r2SCAN predicts that Pb5Si4C in Imm2 (on the lattice of Sn5Si4C) has a density of states within about 0.2 eV of the Fermi level of 0.335 states/eV per atom.
LDA gives Nb2TiSi2 in P4/mbm (-1.5% biaxial strain in the (001) plane) a density of states within about 0.2 eV of the Fermi level of 0.287 states/eV per atom.
rVV10 predicts that Y3Si in R-3m has a density of states within about 0.2 eV of the Fermi level of 1.748 states/eV per atom and a mean Fermi velocity of 1.995 10⁵ m/s.
PBEsol predicts that Ni3Rh4 in Cm (at 5 GPa) has a density of states within about 0.2 eV of the Fermi level of 1.602 states/eV per atom, a spin polarisation near the Fermi level of -8.98 % and a largest spin moment on one atom of 0.466 μB.